- gas-phase dissociative electron attachment e⁻ + MoO2Cl2(OMe2) → MoO2Cl(OMe2) + Cl⁻: B2GP-PLYP-D3(BJ)//ωB97X-D3(BJ) (remark: not checked against measurements) 0 K thermochemical threshold energy 0.22 eV